a-In–Ga–Zn–O with cation ratio In:Ga:Zn = 1:4:1, Ga atom (bonded to 4 O at 1.82 to 1.88 Å) (the 3rd highest in coupling of 3 such), defect-free, quenched sample 4; HSE06 on r2SCAN geometries (remark: such values missed their lab check; a learned potential made the glass); ⁷¹Ga QCC (C_Q) 15.0 MHz
monoclinic HfO2, defect pair of indium at the hafnium position and an interstitial copper atom (In_Hf–Cu_i), charge +1, spin 1/2, about C1 symmetry, nucleus: O with 1 Cu at 1.91 Å and 3 Hf at 2.13 to 2.20 Å, 1.91 Å from the atom with the most spin; r2SCAN on HSE06 geometries (remark: in a test radical the isotropic part was over 25% off the all-electron value); isotropic hyperfine parameter a for ¹⁷O -35.6 MHz; axial component of the ¹⁷O hyperfine tensor, (A∥ − A_iso)/2 -17.8 MHz
Br-modified Ge(100) (6.3 Br atoms/nm² added to the clean p(2×2) buckled-dimer surface), recoil ejection of GeBr from the surface, kick along the outward normal to the group GeBr as a whole, which has 3 Ge-Ge bonds to the surface and whose Ge lies 2.18 Å below the highest atom, 1.28 nm² cell at 0 K, one trajectory after a recoil of 7.012 eV; r2SCAN molecular dynamics; GeBr height at 17.18 fs relative to its initial position 0.500 Å; GeBr height at 39.28 fs relative to its initial position 1.08 Å; GeBr height at 60.11 fs relative to its initial position 1.53 Å; GeBr height at 88.26 fs relative to its initial position 2.06 Å; GeBr height at 118.31 fs relative to its initial position 2.55 Å; GeBr height at 154.31 fs relative to its initial position 3.06 Å
ordered Hf0.5Zr0.5O2 (Pc, #7), defect pair of fluorine at the oxygen position and strontium at the hafnium position (FO–SrHf), an ordered alloy, in its lowest form at each charge; r2SCAN (remark: not checked against measurements); relaxation volume (charge state -3, electron reservoir at the VBM) 16.5 Å^3; ΔV_rel (q = -3, E_F = E_C) 10.2 Å^3
reaction Ir(Me-amd)(CO)2* → Ir(CO)2* + Me-amd* on Ir(111) precovered with 11.2 Al per nm², 1.61 nm² cell, Me-amd: N,N'-dimethylacetamidinate; optB88-vdW//rev-vdW-DF2 (remark: the same calculation in rev-vdW-DF2 missed its lab check on clean surfaces' barriers; the surface itself rearranges; the search may have missed a lower arrangement of the layer); transition-state energy referenced to the vapor-phase reactant -4.06 eV
MgZnO2:Cl (space group Pmc2₁) with Cl substituting 6.25% of O, [Cl_O] = 2.6×10²¹ cm⁻³, ordered alloy, periodic array of neutral dopants, site beside 2 Mg and 2 Zn, at the undoped r2SCAN lattice, site symmetry m, no spin-orbit coupling; LAK on r2SCAN geometries (remark: not checked against measurements; another form is close in energy, and other methods may prefer it); change in energy with doping of the lowest level arising from valence band edge splitting -0.465 eV; spectral weight w of the lowest-lying state split from the VB edge 13 %; doping-induced shift of the second-lowest VBM-derived level -0.064 eV; VBM spectral weight (second split component from the bottom) 75 %
4H-SiC, defect pair of oxygen at the carbon position and a vacancy on the carbon sublattice (OC–VC), on the hexagonal site of C and the quasi-cubic site of C, net spin 1 μB at charge +1 and 0 μB at charge 0; HSE06 (remark: from an extrapolated curve; such barriers missed their lab check, and real ones can be far lower); classical hole trapping barrier from configuration-coordinate potential energy curves, defect charge 0 before capture 1.50 eV
H_i in the interface region of HfO2 on In-terminated InAs(001), 1.3 Å into the InAs from interface 1, the upper cation-terminated (001) face of InAs against HfO2, bonded to 1 O at charge +1, bonded to 1 O at charge -1, Fermi level at the VBM of InAs, against H2 molecules; HISS (remark: one site in one model; its depth differs with its charge; not checked against measurements); defect formation energy in charge state +1 -1.45 eV
Ga dangling bond with two As and one O back-bond near the Al2O3/cation-terminated In0.5Ga0.5As(001) interface, 0.5 Å into the In0.5Ga0.5As from interface 2, the lower cation-terminated (001) face of In0.5Ga0.5As against Al2O3, total charge 0, reaction: Ga• + H2S → Ga-SH + H; r2SCAN (remark: one path at one site in one model; the released atom ends up bonded, not free; the end is hardly a minimum; not checked against measurements); reverse activation energy 0.03 eV; energy difference between final and initial states, E_f − E_i 0.88 eV
amorphous In-Ga oxide (In:Ga = 3:1), O atom (bonded to 1 In and 2 Ga at 1.83 to 2.09 Å), defect-free, quenched sample 7; r2SCAN (remark: such values missed their lab check; a learned potential made the glass); C_Q(¹⁷O) 5.09 MHz; EFG asymmetry parameter η 0.20
the reaction HCHO* → HCO* + H* on Mo(110) precovered with 2.9 (CH3)3CN per nm², 1.75 nm² cell; rev-vdW-DF2 (remark: this method missed its lab check on clean surfaces' barriers; any barrier to entering the layer is left out); transition-state energy referenced to the vapor-phase reactant -1.80 eV
AuAl2 (Fm-3m, #225), dissolved La, rich limits set by the pure elements or spontaneous vacancies, ignoring other compounds; optB86b-vdW on r2SCAN geometries (remark: the same calculation in r2SCAN missed its lab check; this route is in doubt); equilibrium activation energy Q for diffusion via Al vacancies in the Au-rich limit, measured from its lowest-energy site 0.55 eV; equilibrium activation energy Q for diffusion via Al vacancies in the Al-rich limit, measured from its lowest-energy site 1.21 eV
Mo3Si (Pm-3n, #223), randomly placed Cl atoms on Mo sites, 6.2 per 100 lattice sites, or 8% of the Mo sites; PBEsol (remark: many defects may have changed form on relaxing); atomic RMSD from ideal lattice sites 0.23 Å; max. principal strain vs. ideal crystal of equal volume, any cell, ±2 % points 1.2 %
the reaction AlHF* → AlF* + H* on Al-terminated NiAl(100); RPBE//rev-vdW-DF2 (remark: this method puts whole depositions too far uphill); energy change of the surface reaction, each species adsorbed on its own -0.34 eV
Si substituting for Al at the coincidence interface of Al-terminated θ-CuAl2(001) with Ta-terminated WC-type TaN(0001), one solute atom per 1.08 nm², matched at 3:15 surface cells, rotated by 15°, TaN strained by 0.1% and -3.7%; r2SCAN (remark: this method missed its lab check; an idealized interface, with no sites tried inside the TaN; may depend strongly on the coverage; the host has moments that may be an artifact; the conductor would break within itself first; the fracture surfaces are metastable); free-surface minus interface segregation energy per solute atom (Rice-Wang, negative = embrittling), with the solute on the CuAl2 fracture surface -0.12 eV; ΔW_sep (solute on the CuAl2 fracture surface) -0.02 J/m²
bare C54-TiSi2(001), surface Si atom (bonded to 2 Si and 3 Ti, and to S of the adsorbate; 0.1 Å below the adsorbate-free surface's top heavy atom) beside reacted SF4 (split into S (on Si and Ti), 3 × F (on Ti) and F (on Si and Ti)), coverage 0.64 per nm²; r2SCAN on r2SCAN+rVV10 geometries (remark: the thin slab distorts; the surface is metastable, as it has a lower form; other products may be lower); Bader atomic charge q(Si) in the electronic ground state 0.07 e; atoms-in-molecules (AIM) charge on Si with the core vacancy present and its charge counted -0.74 e